{"formula": "Rb4Pa3UO12", "sg": "Im-3m", "xc": "r2SCAN shifted to the HSE06 gap", "long-wavelength index of refraction": 1.93, "high-frequency relative permittivity": 3.71, "RI at 589 nm": 1.96, "Abbe number (ν_d)": 41, "direct absorption edge (α = 1 μm⁻¹) [eV]": 6.00, "computed offset of the absorption onset above the band gap [eV]": 1.98}
{"formula": "C10H11BrO3", "sg": "Cc, No. 9", "xc": "r2SCAN+rVV10 shifted to the HSE06 gap", "long-wavelength index of refraction": 1.74, "high-frequency relative permittivity": 3.04, "RI at 589 nm": 1.78, "long-wavelength refractive-index anisotropy": 0.210, "birefringence at 589 nm": 0.233, "Abbe number (ν_d)": 29}